Simulation summary

At the r²SCAN level, ilmenite-type MgSnO3 [R-3] shows a mass per unit volume of 5.621 g cm⁻³, a nearest-neighbor distance averaged over all atoms of 2.038 Å, a lattice constant a of 5.265 Å, a lattice parameter c of 14.10 Å and an avg. distance from Mg to its 6 NNs of 2.127 Å. In the lab, it shows a = 5.25, c = 14.09 Å (ilmenite, X-ray diffraction). At the r2SCAN0 level, LiScSe2 [P-3m1] shows a computed minimum direct energy gap of 3.969 eV.